Al3CoNb2 [R-3m]
functional: v2-sregTM
calculated band gap: 0.00 eV

CuInO6Si2 [R3], (0001) biaxial strain, ε = -0.5%
functional: PBEsol
energy relative to the unstrained cell: 0.786 meV/atom
mean in-plane stress, positive in tension: -2.244 GPa

AgBi2Ca [P4/nmm]
functional: PET-MAD-S 1.6 (machine-learned potential)
lowest optical phonon at the zone centre (negative if imaginary): 21.99 cm⁻¹

Al4Co3Cu [P3m1]
functional: optB86b-vdW
net moment: 0.41 μB per atom

Ge2Nb [Pnma]
functional: HSE12
density of states within about 0.4 eV of the Fermi level: 0.386 states/eV per atom

ZrMo2Se4Te2 [Cm], +1.5% biaxial strain in the (010) plane
functional: r2SCAN+rVV10
longest distance from Se to its first shell of neighbours: 2.721 Å
strain normal to the (010) plane: -0.722 %

Au2InNi2Pd [P3m1]
functional: PBEsol
remark: doubtful: the cells may differ in a second way, such as a distortion that only some of them made, so their differences needn't come from the stated change
reflectance at 589 nm: 58.01 %
refractive index at 589 nm: 2.669
extinction coefficient at 589 nm: 3.459
refractive index at 193 nm: 1.568
extinction coefficient at 193 nm: 1.680

Mn3Fe9Co2Ni [Cm]
functional: HSE06
density of states within about 0.4 eV of the Fermi level: 0.404 states/eV per atom
spin polarisation near the Fermi level: -51.06 %
largest spin moment on one atom: 3.433 μB